With rev-vdW-DF2, we obtain for SiF2I(ads) → SiFI(ads) + F(ads) on Ni-terminated δ-Ni2Si(100) (axes b < a < c) (remark: not checked against measurements; a bond is so stretched that an adsorbate may be little more than its pieces; an adsorbate has partly split) a reaction energy for separately adsorbed reactants and products of 0.63 eV.
With DFT (r2SCAN), we obtain for migration of the cobalt interstitial in W2C (P-31m) a net Bader charge of the Co atom in the transition state of -0.25 e, a transition-state cobalt magnetic moment of 0.0 μB, a saddle-point relaxation volume of 13.2 Å^3, a minimum Co-C distance at the transition state of 2.10 Å and a minimum Co-W distance at the transition state of 2.19 Å.
Calculations on the SiCl3CH3* fragmentation step giving CH3* + SiCl3* on an Ru(0001) slab with RPBE//rev-vdW-DF2 (remark: further bonds break past the saddle; the reactant is unbound in this method, so this means little) yield an E_a from the adsorbed reactant of 0.83 eV.
Calculations on the reaction HBr(g) → HBr(surface, split or whole) on HBr/MgO(100) (8.5 molecules nm⁻² adsorbed on the clean surface) (periodic surface cell, 1.41 nm² in area) with RPBE//r²SCAN+rVV10 (remark: not checked against measurements; a rebuilt layer, which a real surface needn't reach) yield a ΔE_r averaged over coverage from 0 to this value of -0.83 eV and an average reaction energy from 5.7 per nm² to this coverage of -1.05 eV.
With LC-ωPBE-D3(BJ)/SMD//B3LYP-D4 with no outer waters and a literature proton hydration energy, we obtain for the aqueous-phase deprotonation [Cu(C6H5N3)(H2O)5]²⁺ → [Cu(C6H4N3)(H2O)4]⁺ + H⁺ + H2O (ligand, in any protonation state: benzotriazole) (remark: the same calculation in ωB97M-V/SMD missed its lab check; the method's mean absolute error on like measurements is 4.1 log units; a structure keeps a stray imaginary mode) an acid dissociation constant (pKa) at 25 °C of 4.5.
Calculations on Zn (single atom) / free-standing pristine 1L 1T-HfSe2 with r²SCAN+rVV10 (remark: not checked against measurements; may not be converged) yield a penetration barrier through the sheet from the landing site of 2.65 eV.
With LAK on r²SCAN geometries, we obtain for a Ga atom (with a share of the trapped electrons; neighbours O at 1.88, 1.94 and 1.95 Å; nearest metal Ga at 2.41 Å; 3.75 Å from the defect) at interstitial H (charge -1; as a hydroxyl; nearest metals Ga at 2.2 Å, Ga at 2.7 Å, Ga at 3.0 Å, Ga at 3.2 Å and Ga at 3.3 Å) in a-Ga2O3 (remark: such values missed their lab check; a learned potential made the glass; metals trap two of the electrons, and in HSE06 such forms are almost never as stable as charge +1; includes a lasting rearrangement of the glass) a ⁷¹Ga quadrupole coupling constant (C_Q) of 27.6 MHz and a quadrupole asymmetry parameter η of 0.82.
Calculations on Zr on B's site in zinc-blende BP (F-43m) (charge +1, Zr relaxed off the site, no free-carrier scattering, 1e20 defects/cm³, 300 K, relaxation-time approximation) with r²SCAN + T-matrix and Boltzmann transport (remark: this method missed its lab check on dopants that give free carriers) yield an upper cutoff frequency for 50% of the cumulative phonon thermal conductivity of 2.8 THz and a phonon MFP Λ at κ_cum/κ_L = 50% of 400 nm.
With transition-state theory on optB88-vdW//r²SCAN+rVV10, we obtain for the reaction O-H* + Hf(MeCp)2Me(OMe) → O-Hf(MeCp)2(OMe)* + CH4 (Hf(MeCp)2Me(OMe) = methoxo(methyl)bis(methylcyclopentadienyl)hafnium) at a full inhibitor layer of butylphosphonic acid (bound by BuPO3H2 + OH* → PC4H10O3* + H2O; 3.3 per nm²) on amorphous HfO2 with 6.7 OH per nm² (1.19 nm² cell, gas at 10 Pa) (remark: not checked against measurements; a spectator ligand has slipped on or left its metal; an unconfirmed saddle; one patch of a glass that a learned potential made; with estimated vibrations) a decadic logarithm of the rate coefficient in s⁻¹ for reaction out of the adsorbed state at 250 °C of -13.1.
With scalar-relativistic r²SCAN, we obtain for an isolated pair of neutral H and La atoms (lowest electronic state found, positive if the La end is positive) a dipole moment at a separation of 0.05 Å of 0.41 D, a dipole moment at a separation of 0.07 Å of 0.42 D, a dipole moment at a separation of 0.1 Å of 0.76 D, a dipole moment at a separation of 0.125 Å of 0.83 D, a dipole moment at a separation of 0.15 Å of 0.77 D and a dipole moment at a separation of 0.2 Å of 0.80 D.
With DFT (r2SCAN), we obtain for an In atom (bonded to 5 O; 3.71 Å from the defect) at interstitial H (charge -1; as H on metal; nearest metals In at 1.8 Å, In at 2.1 Å, Ga at 2.9 Å, In at 3.6 Å and In at 3.7 Å) in non-crystalline In–Ga–Zn oxide with [In]:[Ga]:[Zn] = 10:1:1 (remark: not checked against measurements; a learned potential made the glass; usually not the lowest form at this charge; without the cell's charged background, about 0.2 eV higher per unit of positive charge; with the core hole its sign may differ) an initial-state ΔBE(In 1s) vs. the In mean in the defect-free film of 0.09 eV and a defect-induced initial-state shift in the In 1s binding energy of the same atom of 0.05 eV.
With r²SCAN ΔSCF, we obtain for an O atom (neighbours Ga at 1.86 Å (which has 4 O), Ga at 1.90 Å (5 O), In at 2.14 Å (6 O)) in amorphous In-Ga-Zn oxide (In:Ga:Zn = 2:2:1) (defect-free, quenched sample 6) (remark: not checked against measurements; a learned potential made the glass) an oxygen 1s core-level binding energy minus its mean value in the film without defects of 0.16 eV.
Calculations on gaseous SiHFClI⁺ (doublet, cation of: chlorofluoroiodosilane) with ωB97X-D3(BJ) yield a Hirshfeld charge of the silicon atom of 0.52 e, a Hirshfeld charge of the hydrogen atom of 0.00 e, a Hirshfeld charge of the fluorine atom of -0.14 e, a Hirshfeld charge of the chlorine atom of 0.05 e, a Hirshfeld charge of the iodine atom of 0.56 e and a Hirshfeld atomic spin population of silicon of 0.02.
With DFT (r2SCAN), we obtain for a Si dangling bond (backed by three Si) near the interface of SiO2 on Si0.75Ge0.25(001) strained to Si (0.8 Å into the Si0.75Ge0.25 from interface 2, total charge 0, reaction: Si• + HF → Si-F + H) (remark: one path at one site in one model; the released atom ends up bonded, not free; the products have a lower arrangement; not checked against measurements) a final-state energy relative to the isolated neutral dangling bond and gas-phase HF of -0.51 eV.
Calculations on the first transition state in the aqueous cleavage of the Zn-O bond of Zn(OH)(H2O)2-OZn(OH)(H2O)2 (a cluster model of an oxide of In, Ga, Zn or Sn, such as IGZO or ITO) by two HF (3 further explicit waters, etchant at 1 mol/L, its parts already together, a path on which the metal first binds the new group; at this point: Zn-F forms) with B3LYP-D4/C-PCM yield a Zn–O distance to the leaving group of 1.962 Å, an abs(ν_imag) of 119 cm^-1, a Zn-F distance (forming bond) of 2.538 Å and an angle between the forming bond and the leaving-group bond of 104 degrees.
Calculations on EtNH2 adsorbed on β-Si3N4(0001) with 6.0 NH2 and 6.0 NH per nm² (adsorbed as the whole molecule, 0.67 per square nanometre) with RPBE-D3//r²SCAN+rVV10 (remark: not checked against measurements) yield an adsorption energy, defined as E(adsorbate/surface) − E(surface) − E(free adsorbate) of -0.41 eV.
Calculations on the reaction Zr-O + HF → Zr-F + H-O of one molecule with one Zr-O bond in amorphous Zr2Al2O7 (at one 2.03 Å bond picked for a low transition state, with the attacked Zr bonded to 7 O, and the leaving O to 1 Al and 2 Zr at angles of 104° and 129° to the bond) with PBE0-D3(BJ) on r²SCAN+rVV10 geometries (remark: the same calculation in r2SCAN+rVV10 missed its lab check on reaction energies; a learned potential made the glass; other bonds change too; the search is unsure in glasses with a metal; the molecule falls apart with no barrier; the attacked bond doesn't fully break) yield an energy of reaction from the separated gas molecule and glass, negative when energetically favored of -0.73 eV.
With CCSD(T)//PBE0-D3(BJ), we obtain for the gas-phase reaction HfCp2Me2 + HF → HfCp2MeF + CH4 (remark: not checked against measurements; the reactants first form a complex; the barrier from the reactants' complex may be much higher) a single-step enthalpy of the transition state relative to separated reactants at 298 K of 5.1 kJ mol⁻¹.
With r²SCAN+rVV10, we obtain for F adatom on a bare Cu(110) slab (θ = 0.93 nm⁻²) a shortest F-Cu bond length between adsorbate and surface of 1.93 Å.
With DFT (r2SCAN), we obtain for the nitrogen-on-oxygen substitutional defect in amorphous indium-gallium-zinc oxide (In:Ga:Zn molar ratio of 1:1:2) (O site, d(O–Zn) = 1.97, 2.07 Å and d(O–In) = 2.13, 2.29 Å in the pristine structure) (remark: a learned potential made the glass; not checked against measurements, and a related check on crystals missed; a single hole may be bound too weakly; one site in one model) a (1+/0) CTL below the CBM of 1.24 eV, a (0/1-) CTL below the CBM of 0.62 eV, a (1+/0) CTL above the VBM of 0.08 eV and a (0/1-) CTL above the VBM of 0.70 eV.
Calculations on a silicon vacancy defect in zinc-blende SiGe (an ordered alloy, charge +1, spin 1/2, about C3v symmetry, nucleus: Ge with 3 Si at 2.40 to 2.42 Å, 3.78 Å from the atom with the most spin, mean of 3 alike) with DD-PBE0 on HSE06 geometries (remark: sensitive to the k-mesh; rough, as it's sensitive to the k-mesh; the isotropic part lacks core polarization) yield an isotropic component of the germanium-73 hyperfine tensor of -19.6 MHz and a b(⁷³Ge) (hyperfine tensor with A∥ = a + 2b) of -1.86 MHz.
With DD-RSH-CAM, we obtain for substitutional germanium on the aluminum site in YAG (Y3Al5O12) (24d Wyckoff site with 4 oxygen neighbors, average site–O distance 1.77 Å) (remark: this method missed its lab check) a maximum stable charge state, q_max of 1 e and a lowest stable charge state of -1 e.
With hybrid DFT (HSE06), we obtain for YAgPb (P-62m) (r²SCAN geometry) a ρλ along the a axis at constant λ of 177 ×10⁻¹⁶ Ω m², a product of bulk resistivity and electron mean free path for current along c, with constant mean free path of 74.2 ×10⁻¹⁶ Ω m² and a constant-mean-free-path ρλ (harmonic mean over the three principal axes) of 121 ×10⁻¹⁶ Ω m².
Calculations on La-doped 180° (010) domain wall (La on the Hf site) in the polar orthorhombic Pca2_1 phase of HfO2 (with the tetragonal pattern reversed and the polar layers in register, which is locally Pbca, charge -1, defect at (0, 0, 0) of the non-polar parent's cell, one defect per 53 Å² of wall, wall moving with oxygen staying in its cation tetrahedron) with r²SCAN+rVV10 (remark: not checked against measurements) yield an activation energy for motion of an equal area of pristine domain wall of 2.124 eV.